Calculated properties

compound & space group & system & functional & remark & substitution energy [eV] \\
\hline
SnSb2Te4 & R-3m & As substituting for Sn, 1 in 4 & MS1 & doubtful: it includes the strain energy of another functional's geometry & 1.23 \\
La2Sn5 & P2/m & Hf substituting for La (12-fold site), 1 in 8 & PET-OMAD-S (machine-learned potential) & - & 1.90 \\
Ca$_2$IrRhGe$_4$ & Amm2 & Bi-for-Ge substitution (Bi$_{\mathrm{Ge}}$) (next to 1 Ge, 2 Ir and 1 Rh), substitution level 1/16 & DFT (PBEsol) & - & 0.76 \\
Ca2MgCu4Ga3 & C222 & Li substituting for Cu (site 2 of 3), 1 in 12 & PET-MAD-S 1.6 (machine-learned potential) & - & 0.06 \\
SbAs3Te6 & P21/m & Pb substituting for As (site 1 of 3), 1 in 12 & r²SCAN+rVV10 & doubtful: it includes the strain energy of another functional's geometry & -0.26 \\
SrAuAs & P$\bar{6}$m2 & Hg-for-Au substitution (Hg$_{\mathrm{Au}}$) (site 2 of 2), substitution level 1/12 & vdW-DF3-opt2 & doubtful: it includes the strain energy of another functional's geometry & 0.95 \\
HfW$_2$C$_2$ & R$\bar{3}$m & B-for-C substitution (B$_{\mathrm{C}}$), substitution level 1/14 & r2SCAN meta-GGA & - & 0.22 \\
TiTaRu$_2$ & Cmmm & Hf-for-Ti substitution (Hf$_{\mathrm{Ti}}$) (site 2 of 2), substitution level 1/6 & r²SCAN+D3(BJ) & - & 0.22 \\
In$_5$GaAs$_4$Sb$_2$ & Pmm2 & Al-for-In substitution (Al$_{\mathrm{In}}$) (site 1 of 5), substitution level 1/10 & r²SCAN+rVV10 & - & -0.36 \\
chalcopyrite AgGaS$_2$ & - & Cu-for-Ag substitution (Cu$_{\mathrm{Ag}}$), substitution level 1/8 & DFT (PBEsol) & - & -0.19 \\
Nb$_2$VCN$_2$ & P3m1 & F-for-C substitution (F$_{\mathrm{C}}$) (6-fold site), substitution level 1/8 & HSE06 hybrid DFT & - & -1.14 \\
3R-CuInO$_2$ & - & Nb-for-In substitution (Nb$_{\mathrm{In}}$), substitution level 1/7 & r2SCAN meta-GGA & - & -0.75 \\
Ti$_2$VMo$_5$ & I4/mmm & Ta-for-vanadium substitution (Ta$_{\mathrm{V}}$), substitution level 1/4 & BLYP & doubtful: it includes the strain energy of another functional's geometry & -0.16 \\
ZrIn2Al & I4/mmm & Ga substituting for Al, 1 in 9 & vdW-DF & doubtful: it includes the strain energy of another functional's geometry & -0.07 \\
Y2Ir4CuP3 & P-4m2 & Te substituting for P (4-fold site), 1 in 12 & r2SCAN meta-GGA & - & 1.70 \\
LaPtPdIn & P$\bar{6}$m2 & Ni-for-Pt substitution (Ni$_{\mathrm{Pt}}$), substitution level 1/8 & MS1 & doubtful: it includes the strain energy of another functional's geometry & 1.30 \\
Mg$_3$Cd$_4$S$_6$Se & Cm & In-for-Cd substitution (In$_{\mathrm{Cd}}$) (site 1 of 4), substitution level 1/8 & DFT-LDA & doubtful: it includes the strain energy of another functional's geometry & 0.92 \\
Cd$_3$Hg$_3$S$_5$Se & P1 & Ga-for-Hg substitution (Ga$_{\mathrm{Hg}}$) (site 1 of 3), substitution level 1/9 & vdW-DF-cx & doubtful: it includes the strain energy of another functional's geometry & -0.45 \\
CuBS$_2$ & I$\bar{4}$2d & As-for-Cu substitution (As$_{\mathrm{Cu}}$), substitution level 1/10 & r²SCAN+D3(BJ) & - & 4.11 \\
Ba5Ga5Sn & P-6m2 & Pb substituting for Ga (3-fold site), 1 in 20 & DFT (PBEsol) & - & 0.10 \\
Nb$_3$Ni$_5$Sb$_5$ & C2 & Ti-for-Nb substitution (Ti$_{\mathrm{Nb}}$) (site 1 of 2), substitution level 1/6 & r²SCAN+rVV10 & - & -0.39 \\
Li2HgSnTe4 & I-42m & substitutional Au impurity at the Hg site (Au_Hg), substitution level 1/4 & PBEsol+D3 & doubtful: it includes the strain energy of another functional's geometry & 0.97 \\
delafossite LaCuO$_2$ & - & Rh-for-Cu substitution (Rh$_{\mathrm{Cu}}$), substitution level 1/8 & r2SCAN meta-GGA & - & 1.61 \\
ZrAuZn$_2$ & F$\bar{4}$3m & Al-for-Zn substitution (Al$_{\mathrm{Zn}}$) (next to 4 Au and 4 Zn), substitution level 1/16 & BEEF-vdW & doubtful: it includes the strain energy of another functional's geometry & -0.08 \\
Hg$_2$Zn$_4$S$_3$Se$_3$ & P1 & Cd-for-Zn substitution (Cd$_{\mathrm{Zn}}$) (site 2 of 4), substitution level 1/8 & optB88-vdW & doubtful: it includes the strain energy of another functional's geometry & 0.33 \\
Ta$_4$FeP & P4/mcc & Pt-for-Fe substitution (Pt$_{\mathrm{Fe}}$), substitution level 1/4 & vdW-DF-cx & doubtful: it includes the strain energy of another functional's geometry & -0.39 \\
CoAsTe & P2$_1$3 & S-for-As substitution (S$_{\mathrm{As}}$), substitution level 1/16 & r2SCAN meta-GGA & - & 0.01 \\
Y$_2$Ni$_4$ZnAs$_3$ & C222 & Cu-for-Ni substitution (Cu$_{\mathrm{Ni}}$) (site 2 of 3), substitution level 1/12 & MACE-MPA-0 (machine-learned potential) & - & 0.50 \\
Zr$_5$Ir$_3$ & P6$_3$/mcm & Hf-for-Zr substitution (Hf$_{\mathrm{Zr}}$) (8-fold site), substitution level 1/20 & DFT (PBEsol) & - & -0.05 \\
CaCu$_3$O$_4$ & Cmmm & Y-for-Ca substitution (Y$_{\mathrm{Ca}}$), substitution level 1/4 & r2SCAN meta-GGA & - & -1.58 \\
Sc$_2$CoSnO$_6$ & R3 & S-for-O substitution (S$_{\mathrm{O}}$) (site 1 of 2), substitution level 1/24 & r²SCAN+rVV10 & doubtful: it includes the strain energy of another functional's geometry & 3.82 \\
Ba2SrGa & P4/mmm & K substituting for Ba, 1 in 16 & DFT (PBEsol) & - & 0.84 \\